We ran DFT-r2SCAN on the In<sub>2</sub>ZnAg<sub>2</sub>S<sub>5</sub> (401) surface (C222<sub>1</sub>, No. 20) and found that its γ<sub>surf</sub> is 0.46 J/m^2.

When the BaBAsO<sub>5</sub> (11-20) surface (P3<sub>1</sub>21, No. 152) is calculated with DFT-r2SCAN, the γ<sub>surf</sub> is 0.57 J/m^2.

We ran DFT-r2SCAN on the Zn<sub>2</sub>Au<sub>4</sub>Ag<sub>5</sub> (1-12) surface (P-1, No. 2) and found that its γ<sub>surf</sub> is 0.90 J/m^2.

When the Zr<sub>3</sub>O (10-10) surface (R-3c, No. 167) is calculated with DFT-PBEsol, the γ<sub>surf</sub> is 2.01 J/m^2.